DFT results

According to ωB97M-V//r2SCAN+rVV10, the etch step *Ti + *OH + HCl(g) → *Ti-Cl + H2O(g) (HCl turning OH into H2O, with its Cl going to Ti; once the site has reacted with 1 HCl) on SrTiO3(001) (tetragonal phase, TiO2 termination, no adsorbates) (cell area 1.21 nm²) (remark: not checked against measurements) has a binding energy of the reactant on the surface before reaction (negative if bound) of -0.78 eV, a ΔE_rxn (separated reactants → separated products) of 0.40 eV, a ΔE (separated reactants → separated products, best site) of 0.09 eV and a reaction energy from the separated reactants to the adsorbed products, before desorption of -0.96 eV.

At the HSE06-D3(BJ)//r2SCAN+rVV10 with a ωB97M-V cluster correction level, the etch step H2O2(g) → H2O (near the surface, with no covalent bond to it) + O (on the site's own Si and its neighbour Si), with the surface's Si-Si (the named bond) parted (the first reaction of H2O2 near the Si-Si dimer bond of (*O)(*Si)(*SiH)SiH; O inserted in one of its back bonds) on dimer-reconstructed Si(100)-(2×1) surface with each dimer atom capped by one H (cell area 1.18 nm²) (remark: not checked against measurements) shows a binding energy of the reactant on the surface before reaction (negative if bound) of -0.33 eV and a reaction energy from the separated reactants to the product of -5.93 eV.

According to HSE06-D3(BJ)//r2SCAN+rVV10, the reaction GeH4(g) → GeH3* + H* (dissociative adsorption; GeH3 goes to the C atom and H to the Si atom) at the two atoms of one dimer (bare Si and bare C) on unpassivated, adsorbate-free Si(001) surface, 2×1 (surface supercell of 2.36 nm²) (remark: not checked against measurements) has a pre-reaction adsorption energy, negative when bound of -0.54 eV, a reaction energy relative to the separated reactants of -2.25 eV and a reaction energy relative to the separated reactants, product at the best site found of -2.69 eV.

According to RPBE//r2SCAN+rVV10, the reaction MoO2Cl2 → MoOCl2* + O* (dissociative adsorption) on bare Cu(111) (0.88 nm² cell) (remark: not checked against measurements) has a pre-reaction adsorption energy, negative when bound of 0.49 eV.

At the HSE06-D3(BJ)//r2SCAN+rVV10 level, the reaction SiH2Cl2(g) → SiH2Cl* + Cl* (dissociative adsorption; SiH2Cl goes to the Ge atom and Cl to the Si atom) at the two atoms of one dimer (bare Ge and bare Si) on otherwise H-covered Ge(001)-2×1 (2.56 nm² cell) (remark: not checked against measurements) shows a pre-reaction adsorption energy, negative when bound of -0.50 eV and a reaction energy relative to the separated reactants of -2.18 eV.

At the RPBE//r2SCAN+rVV10 level, the reaction O-WF5* + BEt3 → O-WEtF4* + BEt2F (ligand swap with a co-reactant; following O-H* + WF6 → O-WF5* + HF; the grafted W is bonded to one O of the surface) on hydroxylated α-cristobalite SiO2(101) with 4.9 single silanols per nm² (surface supercell of 1.63 nm²) (remark: not checked against measurements) shows a pre-reaction adsorption energy, negative when bound of 0.46 eV, a ΔE_rxn from the separated reactants to the separated products of 0.52 eV, a ΔE_rxn from the separated reactants to the separated products, at the most favourable site found of 0.30 eV, a reaction energy from separated reactants to adsorbed products, before desorption of 1.04 eV and a product desorption energy of -0.52 eV.

At the rev-vdW-DF2//r2SCAN+rVV10 level, the reaction O-H* + SiMe3(NEt2) → O-SiMe3* + HNEt2 (first ligand exchange) on hydroxyl-covered α-Al2O3(0001) surface bearing 15.3 bridging OH groups nm⁻² (surface supercell of 1.37 nm²) (remark: not checked against measurements) shows a pre-reaction adsorption energy, negative when bound of -0.70 eV, a ΔE_rxn from the separated reactants to the separated products of -0.46 eV, a ΔE_rxn from the separated reactants to the separated products, at the most favourable site found of -0.55 eV, a reaction energy from separated reactants to adsorbed products, before desorption of -0.88 eV and a product desorption energy of 0.42 eV.

According to ωB97M-V//r2SCAN+rVV10, the ligand transfer F* + HI → I* + HF, which hands I to a top Hf atom (originally bonded to 5 F and 1 O) on amorphous HfO2 with 6.7×10¹⁴ F atoms/cm² (cell area 1.19 nm²) (remark: not checked against measurements; one patch of a glass that a learned potential made; the surface is metastable, as it has a lower form) has a binding energy of the reactant on the surface before reaction (negative if bound) of -0.64 eV and a ΔE_rxn (separated reactants → separated products) of 0.21 eV.

At the RPBE//r2SCAN+rVV10 level, the etch step Cl2(g) → Cl (on 1 O) + Cl (on 1 Ti) (Cl2 breaking its Cl-Cl bond) on adsorbate-free rutile-type TiO2(110) (cell area 1.15 nm²) (remark: not checked against measurements; sensitive to the slab's thickness) shows a binding energy of the reactant on the surface before reaction (negative if bound) of 0.25 eV and a reaction energy from the separated reactants to the product of 0.22 eV.

At the ωB97M-V//r2SCAN+rVV10 level, the reaction Zn(C2H5)2(g) + NH2* → NH(ZnC2H5)* + C2H6(g) (exchange with a surface group; the two bonds swap partners) at a surface Ga atom on otherwise clean GaN(10-10) surface (H* on an N next to the site, 1.32 nm² cell) (remark: not checked against measurements) shows a pre-reaction adsorption energy, negative when bound of -1.35 eV, a ΔE_rxn from the separated reactants to the separated products of -1.68 eV, a reaction energy from separated reactants to adsorbed products, before desorption of -2.10 eV and a product desorption energy of 0.43 eV.

At the HSE06-D3(BJ)//r2SCAN+rVV10 with a ωB97M-V cluster correction level, the reaction Si2H6(g) → SiH3* + SiH3* (dissociative adsorption) at the two atoms of one dimer (bare Si and bare Si) on H-precovered Si0.25Ge0.75(001)-(2×1), reaction site excepted (surface supercell of 2.51 nm²) (remark: not checked against measurements; one random arrangement of the alloy) shows a pre-reaction adsorption energy, negative when bound of -0.56 eV and a reaction energy relative to the separated reactants of -2.75 eV.

At the HSE06-D3(BJ)//r2SCAN+rVV10 level, the etch step (*N)ZrF3 + HF(g) → *NH + ZrF4(g) (HF breaking the last Zr-N back bond; once the site has reacted with 2 HF; Zr in place of the reacting Si atom; the site also has a dative bond to *NH2) on β-Si3N4(0001) with 6.0 NH2 and 6.0 NH per nm² (1.50 nm² cell) (remark: not checked against measurements; a lower adsorbed state, with the proton already passed, may exist) shows an initial-state adsorption energy Ead (negative for binding) of -0.66 eV.